Calculated properties

hydroxylated monoclinic HfO2(001), with 7.6 bridging OH per nm², band of the bend of OH bonded to two Hf (the 2nd highest in wavenumber of 3 such; one mode per cell) at the reacting site after the step O-H* + SiMe3(NMe2) → O-SiMe3* + HNMe2, 1.1 nm² cell by r2SCAN+rVV10 (remark: not checked against measurements; the product may have lower forms) → infrared band strength per cell for out-of-plane polarisation 0.0 km/mol
otherwise hydrogen-saturated 2×1 silicon (001) surface, band of the scissor of BH2 bonded to two Si (one mode per cell) at the reacting site after the step B2H6(g) → BH3* + BH3(g) (at the two atoms of one dimer (bare Si and bare Si)), 2.4 nm² cell by r2SCAN+rVV10 (remark: not checked against measurements; this method's intensities are noisy on Si and Ge, and weak ones by twofold or more; the product may have lower forms) → infrared band strength per cell for out-of-plane polarisation 10 km/mol
low-cristobalite SiO₂(101) (single-silanol coverage: 4.9 nm⁻²), band of the symmetric Si-N stretch of N bonded to two C and Si (one mode per cell) at the reacting site after the step O-H* + SiMe2(NMe2)2 → O-SiMe(NMe2)2* + CH4, 1.6 nm² cell by r2SCAN+rVV10 (remark: not checked against measurements; the product may have lower forms; less sure, as it couples to atoms that were held) → infrared band strength per cell for out-of-plane polarisation 0.1 km/mol
β-Si₃N₄(0001) surface terminated with 6.0 NH₂ and 6.0 NH per nm², band of the rock of NH2 bonded to Si (the highest in wavenumber of 3 such; one mode per cell) at the reacting site after the step N-H* + Hf(NMe2)4 → N-Hf(NMe2)3* + HNMe2, 1.5 nm² cell by GGA-PBEsol (remark: not checked against measurements; the product may have lower forms) → infrared band strength per cell for out-of-plane polarisation 4.7 km/mol
(0001)-oriented α-Al₂O₃ with a hydroxylated surface (15.3 bridging OH sites/nm²), band of the symmetric C-H stretch of CH3 bonded to N (2 modes per cell) at the reacting site after the step O-H* + SiMe2(NMe2)2 → O-SiMe2(NMe2)* + HNMe2, 1.4 nm² cell by GGA-PBEsol (remark: not checked against measurements; the product may have lower forms; rough, from few k-points) → sum of the two in-plane components of the infrared intensity per cell 87 km/mol
hydroxylated MgO(111), with 13.1 bridging OH per nm², band of the bend of OH bonded to three Mg and Mo (the lower in wavenumber of 2 such; one mode per cell) at the reacting site after the step O-H* + MoO2Cl2 → O-MoO2Cl* + HCl, 0.9 nm² cell by GGA-PBEsol (remark: not checked against measurements; the product may have lower forms; rough, from few k-points) → sum of the two in-plane components of the infrared intensity per cell 250 km/mol
clean Si0.25Ge0.75(001)-2×1, band of the symmetric Si-H stretch of SiH2 bonded to two Si (one mode per cell) at the reacting site after the step Si2H6(g) → Si2H5* + H* (at the two atoms of one dimer (bare Si and bare Si)), 2.5 nm² cell by r2SCAN+rVV10 (remark: not checked against measurements; this method's intensities are noisy on Si and Ge, and weak ones by twofold or more; the product may have lower forms) → infrared band strength per cell for out-of-plane polarisation 23 km/mol
diamond(100)-(2×1), with one H on each dimer atom, band of the bend of CH bonded to three C (the higher in wavenumber of 2 such; 24 modes per cell), 1.0 nm² cell by r2SCAN+rVV10 (remark: not checked against measurements) → infrared band strength per cell for out-of-plane polarisation 2.3 km/mol